First-principles data

Task: estimate the r2SCAN+rVV10 result for the (0001) surface of SnGe7Te8 [R3m].
Answer: surface energy per unit area 0.39 J m-2